Simulation summary

formula	space group	system	method	remark	result
CS$_{2}$	R$\bar{3}$m	-	rVV10	doubtful	m$_{e}$* 1.50 mₑ
HgAsSb	P3m1	-	PBEsol	-	K$_{0}$ 43 GPa
CO$_{2}$	P4$_{2}$/mnm	at 0.5 GPa	TASK	-	m$_{e}$* 2.50 mₑ
FeCo$_{2}$Pt$_{4}$Ni	P2/m	+1% biaxial strain in the (100) plane	PBEsol+DMFT	-	largest local d moment surviving at long times in the paramagnet 2.667 μB; maximum instantaneous local moment of a d shell 2.881 μB
C$_{4}$H$_{10}$N$_{2}$S$_{4}$	P2$_{1}$/c	at 6 GPa	r2SCAN+D3(BJ)	doubtful: the k-mesh, or the interpolation on it, may be too coarse	cell length a 3.071 Å; lattice parameter b 9.718 Å; cell length c 11.96 Å; volumetric mass density 1.999 g/cm^3; volumetric strain -27.10 %
RhNi2Cu2Al5	P4mm	+1% biaxial strain in the (001) plane	HSE06	-	density of states N(E) averaged over approximately E$_{F}$ ± 0.2 eV 0.268 states/eV per atom
Al$_{4}$As$_{3}$Sb	R3m	-	N12	-	orientationally averaged effective hole mass (harmonic average) 0.258 mₑ
Ga$_{2}$Al$_{4}$As$_{3}$N$_{3}$	P3m1	-	r2SCAN	-	density of states N(E) averaged over approximately E$_{F}$ ± 0.4 eV 0.070 states/eV per atom
CoNiCuAl	P4mm	-	rev-vdW-DF2	doubtful: it includes the strain energy of another functional's geometry	formation energy per atom -0.13 eV atom⁻¹
CaHfN$_{2}$O$_{8}$	P$\bar{3}$	-	HSE06+BSE	-	ground-state direct-exciton binding energy 1.146 eV; spectral position of the lowest-energy bright exciton 4.662 eV; real part of the complex refractive index at 589 nm with excitonic effects 1.950
C$_{5}$H$_{6}$O$_{2}$	P2$_{1}$/c	at 1.5 GPa	HSE06+D3(BJ)	-	theoretical E$_{g}$^dir 3.990 eV
Ruddlesden–Popper Ba$_{3}$Hf$_{2}$S$_{7}$	I4/mmm	-	HSE06	-	atomic volume 26.2 A^3/atom
Eu2Zn7Al	P-4m2	+1% uniaxial strain along [110]	HSE06	-	spin polarization near the Fermi level -1.88 %; largest local magnetic moment (spin contribution) 6.997 μB; energy relative to the unstrained structure 0.315 meV/atom; stress along the uniaxial loading direction (positive for tension) 0.458 GPa
C$_{20}$H$_{17}$ClN$_{2}$O$_{4}$	P1	at 8 GPa	r2SCAN+D3(BJ)	doubtful	m$_{e}$* 3.20 mₑ
HfTi$_{3}$C$_{3}$Si	R3m	-	r2SCAN	-	cell length a 3.141 Å; cell length c 34.49 Å; volumetric mass density 6.528 g/cm^3; average nearest-neighbor distance 2.216 Å; minimum first-shell distance around Ti 2.101 Å; largest Ti–ligand distance in the first coordination shell 2.246 Å
MgAlInHfO$_{6}$	R3	-	MACE-MPA-0 (machine-learned potential)	-	lowest zone-center optical phonon frequency (negative if imaginary) 151.6 cm⁻¹